Task: estimate the r²SCAN with semicore states result for an In atom (bonded to 5 O at 2.07 to 2.27 Å) in low-density a-InGaZnO4 (ρ = 5.53 g/cm³) (pristine, quenched model 8) (remark: such values missed their lab check, which had only other elements; a learned potential made the glass).
Answer: C_Q(¹¹⁵In) 192 MHz